[r²SCAN+rVV10] Pt(111), with a quarter layer of O in fcc hollows (2×2), surface Pt atom (bonded to 9 Pt, and to N of the adsorbate; 1.1 Å below the adsorbate-free surface's top heavy atom) beside reacted pyridine (split into C5H4N (on O and Pt) and H (on Pt)), coverage 0.94 per nm² (remark: other products may be lower): shortest Pt–Pt bond length = 2.74 Å, length of the longest platinum–platinum bond = 2.87 Å, length of the Pt-N bond to the adsorbed species = 2.07 Å